{"compound": "ordered Sn0.4Ge0.6", "space_group": "No. 8", "system": "neutral Sn on the Ge site (site 2 of 6), 30-atom supercell, Sn-rich conditions", "method": "LDA", "remark": "doubtful: it includes the strain energy of another functional's geometry", "E_f [eV]": 0.03}
{"compound": "CsRbCdHgSb2", "space_group": "P3m1", "system": "neutral H interstitial, 24-atom cell, from the pure elements", "method": "vdW-DF-cx", "remark": "doubtful: it includes the strain energy of another functional's geometry", "E_f [eV]": 0.91}
{"compound": "Cs3H2F", "space_group": "No. 164", "system": "neutral Li interstitial, 24 atoms per supercell, pure elements as reference", "method": "r2SCAN", "E_f [eV]": 1.06}
{"compound": "Ga2TeS", "system": "neutral Ga vacancy (next to 1 Ga, 2 S and 1 Te) in a sheet, 32-atom cell, from the pure elements", "method": "r2SCAN+D3(BJ)-ATM", "E_f [eV]": 2.13}
{"compound": "MgCd6Se3Te4", "space_group": "No. 160", "system": "neutral Te vacancy (site 2 of 4), 42 atoms per supercell, pure elements as reference", "method": "BEEF-vdW", "remark": "doubtful: it includes the strain energy of another functional's geometry", "E_f [eV]": 1.87}
{"compound": "ZrTi3NbN5", "space_group": "No. 160", "system": "neutral Nb on the Zr site, 40 atoms per supercell, pure elements as reference", "method": "HSE06", "remark": "doubtful: it includes the strain energy of another functional's geometry", "E_f [eV]": 1.11}
{"compound": "SrCaHf2O6", "space_group": "Imm2", "system": "neutral H interstitial, 30-atom cell, from the pure elements", "method": "r2SCAN+rVV10", "E_f [eV]": 3.19}
{"compound": "Au6AgIn2Sb", "space_group": "No. 8", "system": "neutral Au vacancy (next to 1 Ag, 5 Au, 3 In and 1 Sb), 30 atoms per supercell, pure elements as reference", "method": "PBEsol", "E_f [eV]": 0.45}
{"compound": "ordered In0.75Al0.25As0.5Sb0.5", "space_group": "No. 1", "system": "neutral Sb vacancy (next to 1 Al and 3 In), 32 atoms per supercell, pure elements as reference", "method": "r2SCAN+D4", "E_f [eV]": 2.56}
{"compound": "ordered W0.5Mo0.5Ge2", "space_group": "No. 65", "system": "neutral W vacancy, 36 atoms per supercell, pure elements as reference", "method": "PET-OMat-S (machine-learned potential)", "E_f [eV]": 1.74}
{"compound": "SrNiGe3", "space_group": "No. 107", "system": "neutral Sr vacancy, 25 atoms per supercell, pure elements as reference", "method": "PBEsol", "E_f [eV]": 3.23}
{"compound": "Ni2AuInSb", "space_group": "No. 156", "system": "neutral Ni self-interstitial, 45 atoms per supercell, pure elements as reference", "method": "BLYP", "remark": "doubtful: it includes the strain energy of another functional's geometry", "E_f [eV]": 0.77}
{"compound": "Mg5Ag5Zn2", "space_group": "No. 12", "system": "neutral Mg vacancy (site 2 of 3), 36 atoms per supercell, pure elements as reference", "method": "HSE06", "remark": "doubtful: it includes the strain energy of another functional's geometry", "E_f [eV]": 0.95}
{"compound": "SrPtAl6", "space_group": "No. 123", "system": "neutral Pt on the Al site (5-fold site), 32 atoms per supercell, pure elements as reference", "method": "SevenNet-l3i5 (machine-learned potential)", "E_f [eV]": -2.48}
{"compound": "IrPd3Al4", "space_group": "No. 146", "system": "neutral Al vacancy (next to 6 Al, 1 Ir and 6 Pd), 32 atoms per supercell, pure elements as reference", "method": "PBEsol", "E_f [eV]": 2.84}
{"compound": "MgScNi4", "space_group": "No. 216", "system": "neutral Sc on the Mg site, 24 atoms per supercell, pure elements as reference", "method": "r2SCAN", "E_f [eV]": -0.65}